r2SCAN+U run on Li2AgFeF6 (space group R3, rhombohedral) finished: polarization switching barrier = 21.5 meV/atom
r2SCAN+rVV10 run on PbGe2Se2S (space group Cc, monoclinic) finished: polarization switching barrier = 37.0 meV/atom